Calculated properties

1. WRu$_{2}$In (space group #225): r2SCAN ΔH$_{f}$ 0.1 eV atom⁻¹
2. LaCuAuGaGe (space group #115), superlattice with a 2 + 2 repeat: HSE06 ΔH$_{f}$ -0.6 eV atom⁻¹